{"compound": "clean Ta(110)", "system": "ordered monolayer of the phosphonic acid C12H27O3P (R-PO(OH)2 → RPO3* + H2, R = dodecyl), 2-molecule cell, 3.72 molecules/nm²", "method": "rev-vdW-DF2", "remark": "this kind of calculation missed its lab check; such changes were mostly too negative", "work function shift ΔΦ on coating [eV]": -2.43}
{"compound": "cubic diamond (carbon)", "system": "Cu_C, charge -2, spin 1/2, about Cs symmetry, nucleus: Cu with 6 C at 1.78 to 2.49 Å, part of the defect and with the most spin", "method": "DD-PBE0 on HSE06 geometries", "remark": "transition-metal guests' couplings missed their lab check; the orbital term is left out, and may be large", "⁶³Cu anisotropic HFCC T with A∥ = A_iso + 2T [MHz]": 194}
{"compound": "Os", "space_group": "P63/mmc", "system": "(11-20) top surface, current along [0001], single crystal with fully diffuse surfaces", "method": "r²SCAN + a Boltzmann size-effect model", "remark": "not checked against measurements", "295 K resistivity of a square nanowire, 5 nm × 5 nm cross-section [μΩ cm]": 10.2, "295 K resistivity of a square nanowire, 10 nm × 10 nm cross-section [μΩ cm]": 8.07, "295 K resistivity of a square nanowire, 20 nm × 20 nm cross-section [μΩ cm]": 6.91}
{"compound": "Al_4 cluster on α-cristobalite SiO2(101) with 4.9 single silanols per nm²", "system": "energetically best mounded or standing shape", "method": "r²SCAN+rVV10", "shortest intracluster Al–Al distance [angstrom]": 2.48, "d_min(O_surf) [angstrom]": 1.92, "Σm_Hirshfeld over the cluster atoms (spin only) [μ_B]": 0.0, "adhesion energy relative to the free cluster frozen in its supported geometry (positive = bound) [eV]": 1.18}
{"compound": "Si(100)-(2×1), with one Cl on each dimer atom", "system": "surface Si atom (bonded to 3 Si, and to O of the adsorbate; 3.1 Å below the adsorbate-free surface's top heavy atom; one of 4 alike) beside reacted RuO4 (split into Ru (on Si) and 4 × O (on Si)), coverage 0.85 per nm²", "method": "PBEsol ΔSCF on r²SCAN+rVV10 geometries", "remark": "its lab check passed, but had no case like this; other products may be lower", "EB(Si 2p3/2) (adsorbate-free surface E_vac = 0, calibrated to one experimental line) [eV]": 105.61, "Si 2p3/2 CLS relative to the substrate component [eV]": 0.60}
{"compound": "the gas-phase dissociative electron attachment e⁻ + Co(acac) → Co⁻ + acac", "system": "acac: acetylacetonato", "method": "ωB97M-V//ωB97X-D3(BJ)", "remark": "not checked against measurements", "thermochemical reaction threshold ΔE(0 K) [eV]": 2.90}
{"compound": "amorphous In-Ga-Zn oxide (In:Ga:Zn = 1:1:4)", "system": "In atom (bonded to 5 O and 1 H; to 5 O without the defect; 2.21 Å from the defect) at an O vacancy holding one H (charge -1; as H on metal; the missing O was bonded to 1 In, 1 Ga and 1 Zn; nearest metals Ga at 2.0 Å, In at 2.1 Å, Zn at 2.4 Å, In at 3.2 Å and Zn at 3.5 Å)", "method": "r2SCAN meta-GGA", "remark": "not checked against measurements; a learned potential made the glass; it may ionize in a larger cell; metals trap two of the electrons, and in HSE06 such forms are almost never as stable as charge +1; without the cell's charged background, about 0.2 eV higher per unit of positive charge; with the core hole its sign may differ", "In 1s BE shift (initial state only) vs. mean In BE of the defect-free film [eV]": 0.03, "initial-state In 1s core-level binding energy shift relative to the same atom in the defect-free structure [eV]": -0.05}
{"compound": "SiO2/4H-SiC (polar faces)", "system": "C atom (bonded to 1 N at 1.54 Å and 3 Si at 1.90 to 1.94 Å; bonded to the added N; 3.7 Å into the 4H-SiC from the interface at the Si face (0001) of 4H-SiC) at a C vacancy with 3 N in place of 3 Si beside it (charge -3; 3.8 Å into the 4H-SiC from the interface at the Si face (0001) of 4H-SiC) in a stack", "method": "HSE06 ΔSCF", "remark": "atoms' shifts narrowly missed their lab check; one small model of the interface; includes a wider rearrangement of the stack; atoms move off their sites", "C 1s CLS vs. the mean BE inside defect-free 4H-SiC [eV]": 0.29}
{"compound": "magnesium oxide", "system": "H_i, q = -1, defect density 1×10²⁰ cm⁻³, without phonon-carrier scattering", "method": "PBEsol (partly with r²SCAN force constants) + T-matrix and Boltzmann transport", "remark": "the same calculation in r2SCAN missed its lab check on dopants that give free carriers; the defect's scattering is probably a little low", "phonon thermal conductivity at 300 K with mean free paths limited to 20 nm by boundary scattering [W/(m·K)]": 16.3, "phonon thermal conductivity at 300 K with mean free paths limited to 100 nm by boundary scattering [W/(m·K)]": 25.0, "phonon thermal conductivity at 300 K with mean free paths limited to 1000 nm by boundary scattering [W/(m·K)]": 33.0}
{"compound": "3C-silicon carbide", "system": "Va_Si–H_i, 3C polytype, charge 0, spin 3/2, about C3v symmetry, nucleus: C with 1 H at 1.10 Å and 3 Si at 1.87 Å, 3.34 Å from the atom with the most spin", "method": "HSE06 hybrid DFT", "remark": "a state with opposed spins is lower; not HSE06's ground state", "A(¹³C) principal value (smallest in magnitude) [MHz]": 4.16, "¹³C hyperfine principal value A2 (intermediate in magnitude) [MHz]": 4.16, "largest-magnitude principal value of the ¹³C hyperfine tensor [MHz]": 9.48, "core contribution to A_iso(¹³C) [MHz]": -2.09}
{"compound": "Sn_Te point defect in suspended monolayer 2H-MoTe2", "method": "HSE06 hybrid DFT", "remark": "a lower bound, as the guest's own compounds aren't counted; not checked against measurements", "Mo-rich formation energy for charge state q = 0, with tin supplied from α-Sn [eV]": 1.71, "Te-rich formation energy for charge state q = 0, with tin supplied from α-Sn [eV]": 2.21}
{"compound": "gaseous Ge(OEt)", "system": "name: ethoxogermanium", "method": "ωB97M-V without VV10//ωB97X-D3(BJ)", "remark": "not checked against measurements", "mean static electronic polarisability [Å³]": 10.3}
{"compound": "amorphous ternary oxide containing gallium and zinc in a mole ratio of 1 to 5", "system": "O atom (bonded to 1 Ga and 2 Zn; 2.90 Å from the defect) (the lower in coupling of 2 such) at an O vacancy holding one H (charge -1; as H on metal; the missing O was bonded to 1 Ga and 2 Zn; nearest metals Zn at 1.8 Å, Zn at 2.1 Å, Zn at 2.7 Å, Zn at 2.7 Å and Ga at 2.9 Å)", "method": "LAK on r²SCAN geometries", "remark": "such values missed their lab check; a learned potential made the glass; metals trap two of the electrons, and in HSE06 such forms are almost never as stable as charge +1", "oxygen-17 quadrupolar coupling C_Q [MHz]": 3.66}
{"compound": "ScF3(100) (5-fold-coordinated site)", "system": "reaction Sc(CH3)* + 2 F* → Sc vacancy + ScF2(CH3)(g) at a top Sc atom (originally bonded to 5 F), surface area of 1.62 nm² per cell", "method": "rev-vdW-DF2//r²SCAN+rVV10", "remark": "not checked against measurements; a state may be metastable; the vacancy's form may be peculiar to r2SCAN+rVV10", "energy required for desorption of the etch product [eV]": 4.72}
{"compound": "coincidence interface of RuAl(110) with N-terminated TiN(111)", "system": "13:21 heterointerface supercell, azimuthal angle 11.3°, misfit strain of 1.7% and -1.2% accommodated in TiN", "method": "RPBE", "remark": "the same calculation in r2SCAN missed its lab check; an idealized interface", "Wad [J m-2]": 1.91}
{"compound": "Nd-doped tetragonal (P42/nmc) ZrO2 with Nd on 12.5% of cation sites and compensating vacancies on 3.12% of O sites", "system": "stress-free, Zr28Nd4O62 SQS supercell, one configuration", "method": "DFT (PBEsol)", "remark": "the same calculation in r2SCAN+rVV10 missed its lab check; the polar phase is strongly distorted", "relative energy (polar Pca2_1 phase = 0) [meV per formula unit]": -28.7}